{"formula": "the reaction SiCl4* → SiCl3* + Cl* on Si-terminated tetragonal MoSi2(112) precovered with 14.5 F per nm²", "case": "1.24 nm² cell", "xc": "harmonic transition-state theory on optB88-vdW//rev-vdW-DF2", "remark": "the same calculation in rev-vdW-DF2 missed its lab check on clean surfaces' barriers; the surface itself rearranges; the layer has a lower arrangement that the search missed; the saddle has no imaginary mode on a rigid slab; may include a further rebuilding of the surface; the saddle is mainly another motion than the bond's breaking; may be too fast, as any rise to the separated fragments isn't counted", "log₁₀ of the forward rate constant k_f (s⁻¹) at 200 °C": -20.6, "log₁₀ of the forward rate constant k_f (s⁻¹) at 300 °C": -15.0, "log₁₀ of the forward rate constant k_f (s⁻¹) at 400 °C": -11.1}